a mean-field microkinetic model on rev-vdW-DF2 (worse than guessing on published processes) gives the CpMo(CO)2(allyl)/O₂ thermal ALD process for Mo on Mo(321) (doses: 10 Pa for 2 s then 100 Pa for 10 s, with 5 s purges) (remark: this model missed its lab check; every site acts as a step edge in the model; the precursor already loosens a ligand as it lands; the model has no sink for the precursor's carbon, so any that stays limits growth; saturation is unsure, as dense layers rebuild the surface; rests on which adsorbates are assumed to crowd each other; the precursor may go on decomposing, so the real window may end far lower; the film may be impure) a minimum ALD-window substrate temperature (50–400 °C scanned) of 300 °C.
a mean-field microkinetic model on rev-vdW-DF2 (worse than guessing on published processes) gives Ru thermal ALD on Ru(101̄1) with RuO₄ as the precursor and NH₃ as the co-reactant (doses: 10 Pa for 2 s then 100 Pa for 10 s, with 5 s purges) (remark: this model missed its lab check; rests on which adsorbates are assumed to crowd each other; the precursor may go on decomposing, so the real window may end far lower; the film may be impure) a minimum ALD-window substrate temperature (50–400 °C scanned) of 300 °C and a highest temperature of the ALD window, scanned from 50 to 400 °C of 375 °C.
a mean-field microkinetic model on r2SCAN+rVV10//rev-vdW-DF2 (worse than guessing on published processes) gives thermal ALD of Rh films on a Rh(111) substrate by alternating pulses of (EtCp)Rh(CHD) and N₂O (doses: 10 Pa for 2 s then 100 Pa for 10 s, with 5 s purges, chd: 1,3-cyclohexadiene) (remark: this model missed its lab check; the model has no sink for the precursor's carbon, so any that stays limits growth; the slab's lower magnetic state isn't used) a minimum ALD-window substrate temperature (50–400 °C scanned) of 325 °C.
a mean-field microkinetic model on optB88-vdW//rev-vdW-DF2 (worse than guessing on published processes) gives thermal ALD of Ir on Ir(111) from Ir(EtCp)(cod), then N2O (doses: 10 Pa for 2 s then 100 Pa for 10 s, with 5 s purges, cod: 1,5-cyclooctadiene) (remark: this model missed its lab check; the model has no sink for the precursor's carbon, so any that stays limits growth; near this end, the outcome rests on a by-product's vapour pressure, which is very unsure) a minimum ALD-window substrate temperature (50–400 °C scanned) of 350 °C.